First-principles data

1. rhombohedral BiLu₂SbO₆ (R3), -0.5% biaxial strain in the (0001) plane: hybrid DFT (HSE06) computed direct band gap 4.137 eV
2. monoclinic Al₂S₃ (C2/m): RS-DDH computed direct band gap 2.991 eV; vs experiment: Al2S3 (α, P61): band gap 4.1 eV (300 K)
3. tetragonal AgCs₅Cl₄ (I4/mmm): DFT (PBEsol) computed direct band gap 1.371 eV
4. tetragonal CdSiN₂ (I4̄2d): vdW-DF2 computed direct band gap 2.025 eV
5. monoclinic Bi₂Te₂O₇ (C2/m), +1% uniaxial strain along [100]: DFT (PBEsol) computed direct band gap 2.949 eV
6. orthorhombic ordered In₀.₇₅Ga₀.₂₅P₀.₇₅As₀.₂₅ (Amm2), +1% biaxial strain in the (001) plane: DD-r2SCANH computed direct band gap 1.235 eV
7. tetragonal AuH₄WNS₄ (I4̄): HSE06+D3(BJ) computed direct band gap 2.553 eV
8. BAl3AsSb3 (R3m): hybrid DFT (HSE06) computed direct band gap 0.415 eV
9. Na3TaS2Se2 (Fmm2): MN12-SX computed direct band gap 2.720 eV
10. tetragonal ZnMg₂O₃ (I4/mmm), -1.2% uniaxial strain along [110]: evGW0@PBEsol (remark: doubtful: differences from other cells or methods may come from unequal k-meshes, smearings or other settings) computed direct band gap 5.692 eV
11. cubic InRbCs₂F₆ (Fm3̄m): SCAN computed direct band gap 6.500 eV
12. hexagonal Bi₂AgBa₂Li (P6̄m2): revM06 computed direct band gap 1.673 eV
13. trigonal ordered Hg₀.₂₅Mg₀.₇₅S₀.₅Te₀.₅ (P3m1): DFT (PBEsol) computed direct band gap 0.501 eV
14. tetragonal InK₃Br₄ (I4/mmm), +3.6% biaxial strain in the (001) plane, other dimensions held: DFT-LDA computed direct band gap 2.332 eV
15. monoclinic AlIn₃NP₃ (Cm): hybrid DFT (HSE06) computed direct band gap 0.178 eV
16. monoclinic ordered Cd₀.₅Zn₀.₅Sn₀.₅Ge₀.₅O₂ (Pm): hybrid DFT (HSE06) computed direct band gap 2.109 eV
17. hexagonal BeKSb (P6̄m2): AM05 computed direct band gap 1.216 eV
18. monoclinic Hg₂Be₃Se₃Te₂ (Cm): hybrid DFT (HSE06) computed direct band gap 1.220 eV, orientationally averaged effective hole mass (harmonic average) 0.475 m_e
19. hexagonal CuMgP (P6₃mc): hybrid DFT (HSE06) computed direct band gap 1.250 eV
20. tetragonal ScGaCu₂Te₄ (I4̄): DFT-LDA computed direct band gap 0.931 eV
21. HRhSe2 (Pmn21): HSE06+D3(BJ) computed direct band gap 1.009 eV, Hill-averaged shear modulus G_H 32.24 GPa, polycrystalline Young's modulus (Hill) 78.25 GPa, Poisson's ratio (Voigt–Reuss–Hill average) 0.213
22. trigonal In₃Na₃SeS₅ (P31m), at 2 GPa: evGW0@r2SCAN computed direct band gap 3.446 eV
23. Sn2GeSi (P-4m2), -0.5% biaxial strain in the (001) plane: TASK computed direct band gap 0.697 eV
24. tetragonal AuCsC₂ (P4/mmm): HLE16 computed direct band gap 3.609 eV
25. trigonal SnLiRbCl₆ (P312), at 1 GPa: hybrid DFT (HSE06) computed direct band gap 4.497 eV
26. Ga2Se3 (I41md): evGW0@r2SCAN computed direct band gap 3.343 eV; vs experiment: Ga2Se3 (α, sphalerite, F-43m): smallest direct gap 2.1 eV
27. w-AlN, +1.12% shear strain between [0001] and [11-20]: hybrid DFT (HSE06) computed direct band gap 5.609 eV; vs experiment: unstrained AlN (adamantine, P63mc): band gap 6.2 eV (300 K)
28. CdHg2ZnTe4 (Pmm2): GW (G₀W₀@r2SCAN) computed direct band gap 0.709 eV
29. rhombohedral ordered In₀.₂₅Ga₀.₂₅Al₀.₅N (R3̄m): TASK computed direct band gap 3.856 eV
30. ZnO (P42/mnm), +1.6% uniaxial strain along [001]: GLLB-SC computed direct band gap 2.406 eV; vs experiment: unstrained ZnO (P63mc): band gap 3.44 eV
31. γ-GeSi₂N₄, at 2.5 GPa: DFT (r2SCAN) computed direct band gap 3.844 eV
32. hexagonal KF (P6₃/mmc): DFT (r2SCAN) computed direct band gap 5.955 eV; vs experiment: KF (rocksalt, Fm-3m): band gap 10.7 eV